Computed values

Ti2Bi (space group I4/mmm) | r2SCAN+rVV10 | crystal density: 8.26 g/cm3 | E_hull (compound itself excluded from the hull): 21 meV per atom | E_coh: 4.37 eV per atom | electronic density of states at the Fermi level N(EF): 0.48 per eV per atom
Co(SCN)2 (space group C2/m) | r²SCAN | crystal density: 2.44 g/cm3 | E_hull (compound itself excluded from the hull): 341 meV per atom | E_coh: 4.92 eV per atom; vs measured: density = 1.955 g/cm³
Pr2O2S (space group P-3m1) | r2SCAN+rVV10 | crystal density: 6.04 g/cm3 | E_hull (compound itself excluded from the hull): -127 meV per atom; vs measured: density = 6.21 g/cm³ (293 K)
ScPO4 (space group Cmcm) | r2SCAN+U | crystal density: 3.29 g/cm3 | E_hull (compound itself excluded from the hull): 61 meV per atom; vs measured: ScPO4 (tetragonal, I41/amd): density = 3.7 g/cm³
Na2InTi(PO4)3 (space group Cc) | r²SCAN | crystal density: 3.36 g/cm3 | E_hull (compound itself excluded from the hull): 34 meV per atom | E_coh: 5.34 eV per atom
hcp Cd (space group P63/mmc) | r²SCAN | crystal density: 8.43 g/cm3 | E_hull (compound itself excluded from the hull): -5 meV per atom | electronic density of states at the Fermi level N(EF): 0.23 per eV per atom; vs measured: density = 8.642 g/cm³ (hexagonal, 293 K)
BaSrLaBiO6 (space group P-1) | r2SCAN+rVV10 | crystal density: 6.80 g/cm3 | E_hull (compound itself excluded from the hull): 11 meV per atom | E_coh: 5.46 eV per atom
KNd(SO4)2 (space group P-1) | r2SCAN+rVV10 | crystal density: 4.03 g/cm3 | E_hull (compound itself excluded from the hull): -41 meV per atom; vs measured: density = 3.7 g/cm³ (triclinic, pycnometry)